DFT results

We ran r2SCAN meta-GGA on O(H) in fluorite-type scandium(II) hydride (12.5% O doping) and found that its density of states N(E) averaged over approximately E_F ± 0.4 eV is 0.310 states/eV per atom.

When a neutral Zn vacancy (6-fold site) in Zn2TiO4 (P4322) (28-atom cell, from the pure elements) is calculated with PET-OMat-S (machine-learned potential), the formation energy E_f is 4.64 eV.

When a BaMg2Pb2(100) slab (P4/nmm, no. 129) (4.9 Å thick) is calculated with GGA-PBE, the density of states N(E) averaged over approximately E_F ± 0.2 eV is 0.456 states/eV per atom.

When KLi4TaO5 (P-1) is calculated with MACE-MPA-0 (machine-learned potential), the Voigt–Reuss–Hill shear modulus is 40.32 GPa, the E_Hill is 99.37 GPa, the highest Gamma-point phonon wavenumber of the calculated cell is 777.9 1/cm, the VRH Poisson's ratio is 0.232, the longitudinal sound speed in the polycrystalline material is 5.175 km/s and the transverse sound velocity v_t of the polycrystalline aggregate is 3.057 km/s.

We ran r2SCAN meta-GGA on Bi(Te) (next to 1 Cd and 3 Hg) in HgCd2STe2 (P3m1, no. 156) (site fraction 1/8) and found that its substitution energy E_sub is 1.29 eV.

When a neutral Ge vacancy (site 3 of 5) in SiGe (Cm) (30-atom cell, Si-rich) is calculated with GGA-PBEsol, the formation energy E_f is 3.40 eV.

We ran DFT-LDA on a two-dimensional (2D) nanosheet of niobium(IV) selenide (NbSe2) (P63/mmc, no. 194) (number of layers: 4) and found that its density of states N(E) averaged over approximately E_F ± 0.2 eV is 0.683 states/eV per atom.

We ran revPBE on Y substituting for Hf in Hf3GeO8 (P-43m) (1 in 6) and found that its max. atomic spin moment m_s is 0.063 μ_B.

When a two-dimensional (2D) nanosheet of HfPt3Se4Te4 (P3m1, no. 156) (thickness 1 layer) is calculated with DFT-LDA (remark: doubtful), the E_vac − E_VBM is 5.52 eV.

We ran r²SCAN+D3(BJ) on Li(i)^0 in CdAl2SnO6 (P-3m1, no. 164) (30-atom supercell, elemental reference states) and found that its formation energy E_f is -2.35 eV.

We ran WC on an ordered Ba0.5Ca0.5(110) slab (Pm-3m, no. 221) (13.1 Å thick) and found that its density of states N(E) averaged over approximately E_F ± 0.2 eV is 1.307 states/eV per atom.

When a wurtzite mercury(II) telluride(10-10) slab (12.0 Å thick) is calculated with SevenNet-l3i5 (machine-learned potential), the surface energy σ is 0.07 J/m2.

We ran r2SCAN meta-GGA on V(Hf)^0 (site 3 of 5) in GeHf5N8 (Pm, no. 6) (28-atom supercell, elemental reference states) (remark: doubtful: it includes the strain energy of another functional's geometry) and found that its formation energy E_f is 10.45 eV.

We ran PET-OMat-S (machine-learned potential) on hafnium(III) nitride (HfN) (P63mc, no. 186) and found that its enthalpy of formation is -1.42 eV atom⁻¹. In the lab, HfN (Fm-3m) shows a formation enthalpy of -369.3 kJ/mol, or -1.914 eV/atom (298 K).

When an orthorhombic magnesium germanium nitride(100) slab (11.1 Å thick) is calculated with DFT-LDA, the electron affinity (EA) is 3.70 eV.

We ran PBE+D3(BJ) on a LaAgO2(11-20) slab (P63/mmc, no. 194) (5.8 Å thick) and found that its E_vac − E_VBM is 3.69 eV.

We ran PBE0@PBE on a sheet of Li3AuH4O4 (Cm) (2 layers) and found that its calculated direct band gap is 3.718 eV.

We ran GGA-PBEsol on ScNbC2 (R-3m, no. 166) and found that its density of states N(E) averaged over approximately E_F ± 0.4 eV is 0.175 states/eV per atom.

We ran PET-OMat-S+D3(BJ) (machine-learned potential) on ordered AlP0.6As0.4 (R3m, no. 160) and found that its Voigt–Reuss–Hill shear modulus is 43.77 GPa, its E_Hill is 111.5 GPa, its elastic stiffness c11 is 149.2 GPa, its elastic stiffness c12 is 53.21 GPa, its elastic stiffness c13 is 43.27 GPa and its elastic stiffness c33 is 160.3 GPa.

When a HfMoN2(11-20) slab (P-6m2, no. 187) (5.4 Å thick) is calculated with PW91, the density of states N(E) averaged over approximately E_F ± 0.2 eV is 0.242 states/eV per atom.

We ran GGA-PBEsol on BeZn (R-3m, no. 166) and found that its ρλ figure of merit for c-axis transport is 15.40 10⁻¹⁶ Ω m² and its enthalpy of mixing ΔH_mix with respect to pure P63/mmc beryllium and P63/mmc zinc is 105.9 meV per atom.

We ran mBJ on ordered TiSn0.5Si0.5O4 (I-4m2, no. 119) and found that its hole eff. mass (directional harmonic avg.) is 1.634 m_e.

When SnPb2S3 (Immm) is calculated with GGA-PBEsol, the a is 4.126 angstrom, the b-axis length is 5.841 angstrom, the c-axis lattice parameter is 12.39 angstrom, the volumetric mass density is 7.000 g cm⁻³, the average nearest-neighbor distance ⟨d_NN⟩ is 2.896 angstrom and the smallest interatomic separation is 2.870 angstrom.

We ran DFT-LDA on an ordered Cd0.5Hg0.5S0.5Te0.5(11-20) slab (P3m1, no. 156) (4.4 Å thick) and found that its electron affinity (EA) is 3.79 eV.